Calculated properties

formula & space group & case & theory & remark & result \\
\hline
CoCu & P2/m & (001) surface, 12.1 Å film & PBEsol & - & mean distance to the closest neighbouring atom 2.406 Å; distance between the top and bottom atomic planes of the slab 10.26 Å; shortest nearest-neighbor distance 2.363 Å \\
rock-salt PbSe & Fm-3m & (110) surface, 17.6 Å film & PBE & - & mean distance to the closest neighbouring atom 2.920 Å; distance between the top and bottom atomic planes of the slab 15.44 Å; shortest nearest-neighbor distance 2.887 Å \\
orthorhombic Ca2AgGa & Amm2 & (010) facet, 4.1 Å slab & PBEsol & - & mean distance to the closest neighbouring atom 2.797 Å; distance between the top and bottom atomic planes of the slab 2.519 Å; shortest nearest-neighbor distance 2.575 Å \\
rhombohedral ordered Zn0.5Cd0.5Se & R3m & (11-20) facet, 4.1 Å slab & PBEsol & - & mean distance to the closest neighbouring atom 2.422 Å; distance between the top and bottom atomic planes of the slab 2.703 Å; shortest nearest-neighbor distance 2.365 Å \\
rhombohedral CoSnCl6 & R3 & free-standing 2D crystal, 2-layer stack & rev-vdW-DF2 & - & mean distance to the closest neighbouring atom 2.419 Å; vertical distance between the top and bottom atoms 8.635 Å; average interlayer spacing 5.844 Å \\
herzenbergite (SnS) & - & free-standing 2D crystal, 2-layer stack & rVV10 & - & mean distance to the closest neighbouring atom 2.646 Å; vertical distance between the top and bottom atoms 8.676 Å; average interlayer spacing 5.762 Å \\
trigonal Cd2HgSeTe2 & P3m1 & (11-20) facet, 6.7 Å slab & PBEsol & - & mean distance to the closest neighbouring atom 2.688 Å; distance between the top and bottom atomic planes of the slab 5.064 Å; shortest nearest-neighbor distance 2.582 Å \\
monoclinic Sc2Bi2As3I3 & C2/m & free-standing 2D crystal, 1L nanosheet & PBE+D3(BJ) & - & mean distance to the closest neighbouring atom 2.792 Å; vertical distance between the top and bottom atoms 7.241 Å; lattice constant a 3.995 Å; b 7.551 Å \\
hexagonal AlCu & P-6m2 & (11-20) facet, 8.3 Å slab & r²SCAN & - & mean distance to the closest neighbouring atom 2.480 Å; distance between the top and bottom atomic planes of the slab 6.941 Å; shortest nearest-neighbor distance 2.460 Å \\
LiMgN & P42/mmc & (101) surface, 5.8 Å film & PBEsol & - & mean distance to the closest neighbouring atom 2.083 Å; distance between the top and bottom atomic planes of the slab 4.346 Å; shortest nearest-neighbor distance 2.045 Å \\
IrO2 & - & (001) thin film, around 10 angstroms thick, outermost iridium swapped out for tin & PBEsol & - & mean distance to the closest neighbouring atom 1.959 Å; nearest-neighbour separation between a substitutional atom and the host film 2.004 Å \\
HfZrTa2Se8 & - & free-standing 2D crystal & PBE & - & mean distance to the closest neighbouring atom 2.632 Å; vertical distance between the top and bottom atoms 3.270 Å; lattice constant a 7.249 Å; b 12.61 Å; mean bond length at the Hf site for 6-fold coordination 2.674 Å; mean bond length at the Zr site for 6-fold coordination 2.689 Å \\
cubic TiNbRu2 & Fm-3m & (110) facet, 8.7 Å slab & PBEsol & - & mean distance to the closest neighbouring atom 2.595 Å; distance between the top and bottom atomic planes of the slab 6.699 Å; shortest nearest-neighbor distance 2.497 Å \\
BeGeAs2 & R3m & (11-20) surface, 7.7 Å film & PBE & - & mean distance to the closest neighbouring atom 2.291 Å; distance between the top and bottom atomic planes of the slab 6.269 Å; shortest nearest-neighbor distance 2.191 Å \\
orthorhombic TiWAsP & Imm2 & (010) facet, 9.9 Å slab & PBEsol & - & mean distance to the closest neighbouring atom 2.441 Å; distance between the top and bottom atomic planes of the slab 8.796 Å; shortest nearest-neighbor distance 2.324 Å \\
orthorhombic TiRuO4 & Cmmm & (010) facet, 10.0 Å slab & PBE & - & mean distance to the closest neighbouring atom 1.922 Å; distance between the top and bottom atomic planes of the slab 9.203 Å; shortest nearest-neighbor distance 1.822 Å \\
orthorhombic Ga2NP & Pmn21 & (100) facet, 5.2 Å slab & PBEsol & - & mean distance to the closest neighbouring atom 1.999 Å; distance between the top and bottom atomic planes of the slab 4.288 Å; shortest nearest-neighbor distance 1.856 Å \\
In2SeS & P-3m1 & sheet, 3 layers & PBE+D3(BJ) & - & mean distance to the closest neighbouring atom 2.595 Å; vertical distance between the top and bottom atoms 21.72 Å; average interlayer spacing 8.223 Å \\
columbite TiO2 & - & (100) facet, 11.3 Å slab & PBEsol & - & mean distance to the closest neighbouring atom 1.844 Å; distance between the top and bottom atomic planes of the slab 11.12 Å; shortest nearest-neighbor distance 1.766 Å \\
tetragonal MoCoNiSi6 & I4mm & (100) facet, 5.5 Å slab & PBE & doubtful: the cell's symmetry or starting geometry may have kept it from a lower structure & mean distance to the closest neighbouring atom 2.339 Å; distance between the top and bottom atomic planes of the slab 3.766 Å; shortest nearest-neighbor distance 2.276 Å \\
CuAlTe2 & I-42d & (110) surface, 6.5 Å film & PBE & - & mean distance to the closest neighbouring atom 2.584 Å; distance between the top and bottom atomic planes of the slab 4.971 Å; shortest nearest-neighbor distance 2.557 Å \\
tetragonal KNiFeAs2 & I-4m2 & (100) facet, 7.6 Å slab & PBE & doubtful & mean distance to the closest neighbouring atom 2.507 Å; distance between the top and bottom atomic planes of the slab 6.944 Å; shortest nearest-neighbor distance 2.189 Å \\
hexagonal PbSiC2 & P63mc & (11-20) facet, 3.4 Å slab & PBE & - & mean distance to the closest neighbouring atom 1.876 Å; distance between the top and bottom atomic planes of the slab 1.664 Å; shortest nearest-neighbor distance 1.765 Å \\
tetragonal GaAl2SbAs2 & I-4m2 & (100) facet, 6.3 Å slab & r²SCAN & - & mean distance to the closest neighbouring atom 2.491 Å; distance between the top and bottom atomic planes of the slab 4.870 Å; shortest nearest-neighbor distance 2.449 Å \\